DFT results

When GaPdBa4 in C2/c, no. 15 is calculated with r2SCAN, the ΔHf is -0.35 eV per atom.
When AcS2H in P2_1/c, no. 14 is calculated with r²SCAN+rVV10, the occupied S 3p band centre relative to the VBM is -1.50 eV.
When InGdF6 in Fm-3m, no. 225 is calculated with r²SCAN + spin-orbit coupling, the m_orb(Gd) for M ∥ a is 0.011 μ_B.
We ran r²SCAN+rVV10 on Tl4SmDy3S8 in R-3m and found that its m* of holes parallel to the (001) plane is 0.58 m₀ and its hole mass parallel to the c-axis is 0.20 m₀.